At the HSE06 level, interstitial H near the Si₃N₄/Al₀.₂₅Ga₀.₇₅N interfaces on both polar faces (0.1 Å into the amorphous Si3N4 from interface 2, the N face, (000-1), of Al0.25Ga0.75N against Si3N4, bonded to 1 N at charge +1, bonded to 1 Si at charge -1) (remark: one site in one model; a metastable level; includes a wider rearrangement of the stack; the H stays a proton, with its electrons on the stack's own atoms; its depth differs with its charge; this method missed its lab check; includes rebonding) shows a vertical CTL from q = 0 to q = -1 with respect to the Al₀.₂₅Ga₀.₇₅N VBM of 4.46 eV, an E_rel (q: 0 → -1, after the vertical transition) of 2.60 eV, a vertical CTL from q = -1 to q = 0 with respect to the Al₀.₂₅Ga₀.₇₅N VBM of 0.95 eV, an E_rel (q: -1 → 0, after the vertical transition) of 0.92 eV and a configuration coordinate displacement ΔQ for the 0/-1 transition of 5.3 amu^½ Å.